Simulation summary

Calculations on polar orthorhombic (Pca21) Hf$_{0.5}$Zr$_{0.5}$O$_{2}$ with La on 6.25% of the cation sites and W on 3.12% of the cation sites (fully relaxed (zero stress), one Zr$_{15}$Hf$_{14}$La$_{2}$WO$_{64}$ SQS realization, single ferroelectric domain, Voigt axes 1 ∥ long lattice vector and 3 ∥ P counted from fluorite) with r²SCAN (remark: not checked against measurements) yield an elastic stiffness C$_{44}$ of 84 GPa, an elastic stiffness C$_{55}$ of 70 GPa and an elastic stiffness C$_{66}$ of 110 GPa.
With LDA, we obtain for polar Pca2₁ Hf$_{0.5}$Zr$_{0.5}$O$_{2}$ with cation-site Y and anion-site Cl fractions of 6.25% and 3.12% respectively (fully relaxed (zero stress), one Hf$_{15}$Zr$_{15}$Y$_{2}$O$_{62}$Cl$_{2}$ SQS realization, single ferroelectric domain, Voigt axes 1 ∥ long lattice vector and 3 ∥ P counted from fluorite) (remark: not checked against measurements) an elastic stiffness C$_{44}$ of 86 GPa, an elastic stiffness C$_{55}$ of 93 GPa and an elastic stiffness C$_{66}$ of 124 GPa.
Calculations on polar orthorhombic (Pca21) Hf0.5Zr0.5O2 with N on 3.12% of the anion sites and compensating vacancies on 1.56% of the O sites ((001) film at -2% biaxial strain, one quasi-random Hf16Zr16O61N2 cell, single domain, axis 1 the long one and 3 along the polarization as counted from fluorite) with LDA (remark: not checked against measurements) yield an elastic stiffness C$_{44}$ of 87 GPa, an elastic stiffness C$_{55}$ of 100 GPa and an elastic stiffness C$_{66}$ of 141 GPa.
With HSE, we obtain for polar orthorhombic (Pca21) HfO2 with Ca on 3.12% of the cation sites and Ta on 6.25% of the cation sites (stress-free, one quasi-random Hf29Ta2CaO64 cell, single domain, axis 1 the long one and 3 along the polarization as counted from fluorite) (remark: not checked against measurements) an elastic stiffness C$_{44}$ of 97 GPa, an elastic stiffness C$_{55}$ of 89 GPa and an elastic stiffness C$_{66}$ of 132 GPa.
With HSE, we obtain for polar orthorhombic (Pca21) ZrO$_{2}$ with Y on 6.25% of the cation sites and Mo on 3.12% of the cation sites (fully relaxed (zero stress), one Zr$_{29}$Y$_{2}$MoO$_{64}$ SQS realization, single ferroelectric domain, Voigt axes 1 ∥ long lattice vector and 3 ∥ P counted from fluorite) (remark: not checked against measurements) an elastic stiffness C$_{44}$ of 81 GPa, an elastic stiffness C$_{55}$ of 65 GPa and an elastic stiffness C$_{66}$ of 104 GPa.
With r²SCAN, we obtain for polar orthorhombic (Pca21) Hf$_{0.5}$Zr$_{0.5}$O$_{2}$ with Y on 6.25% of the cation sites and W on 3.12% of the cation sites (fully relaxed (zero stress), one Zr$_{15}$Hf$_{14}$Y$_{2}$WO$_{64}$ SQS realization, single ferroelectric domain, Voigt axes 1 ∥ long lattice vector and 3 ∥ P counted from fluorite) (remark: not checked against measurements) an elastic stiffness C$_{44}$ of 88 GPa, an elastic stiffness C$_{55}$ of 81 GPa and an elastic stiffness C$_{66}$ of 120 GPa.